First-principles data

Task: estimate the HSE06 hybrid DFT result for the Ti-Rh-Pt compound Ti₃Rh₂Pt₂ in C2/m, #12 (remark: doubtful: it includes the strain energy of another functional's geometry).
Answer: formation energy from the elements -1.01 eV/atom

Task: estimate the vdW-DF-cx result for keithconnite (Pd₂₀Te₇) (remark: doubtful: it includes the strain energy of another functional's geometry).
Answer: formation energy from the elements -0.19 eV/atom

Task: estimate the AM05 result for Zr4Ta2C5 in C2/m (remark: doubtful: it includes the strain energy of another functional's geometry).
Answer: formation energy from the elements -0.88 eV/atom

Q: What does DFT (PBEsol) give for Cs₂RbNbOF₅ in I4mm, #107?
A: The formation energy from the elements is -2.79 eV/atom.

Task: estimate the r2SCAN meta-GGA result for Ti6Ta2Mo in P-3 (remark: doubtful: it includes the strain energy of another functional's geometry).
Answer: formation energy from the elements 0.03 eV/atom

Task: estimate the SCAN+rVV10 result for FrNa₂P (francium sodium phosphide) in Pmmn, #59 (remark: doubtful: it includes the strain energy of another functional's geometry).
Answer: formation energy from the elements -0.39 eV/atom

Q: What does HSE06 hybrid DFT give for Sr₂CuGaO₃S in P4/nmm, #129 (remark: doubtful: it includes the strain energy of another functional's geometry)?
A: The formation energy from the elements is -2.09 eV/atom.

Q: What does rVV10 give for MoVSe₄ (molybdenum vanadium selenide) in Pmma, #51?
A: The formation energy from the elements is -0.59 eV/atom.

Task: estimate the BEEF-vdW result for AlInB₄SbAs₅ in Cm, #8 (remark: doubtful: it includes the strain energy of another functional's geometry).
Answer: formation energy from the elements 0.22 eV/atom

Task: estimate the HSE06 hybrid DFT result for Mo₆C₅ (molybdenum carbide) in C2/m, #12 (remark: doubtful: it includes the strain energy of another functional's geometry).
Answer: formation energy from the elements 0.05 eV/atom

Q: What does r²SCAN-L give for Ag4Cu2Ni3 in Cm (remark: doubtful: it includes the strain energy of another functional's geometry)?
A: The formation energy from the elements is 0.14 eV/atom.

Q: What does r2SCAN meta-GGA give for LaIrGe2 in Cmcm?
A: The formation energy from the elements is -0.89 eV/atom.